Calculated properties

According to rev-vdW-DF2//r²SCAN+rVV10, the reaction Al* + 3 F* + Al(CH3)3(g) → AlF2(CH3)(g) + AlF(CH3)2(g) at the added Al atom (originally bonded to 5 F) on α-AlF3(01-12) with one added AlF3 unit (1.92 nm² cell) (remark: r2SCAN+rVV10 missed its lab check on which materials etch) has a net reaction energy per atom removed of 2.42 eV.